First-principles data

1. Ga3AlAsSb3 (Cm), on the lattice of Ga3AlPSb3: PBEsol (remark: without LO-TO splitting) highest zone-center phonon 341 cm⁻¹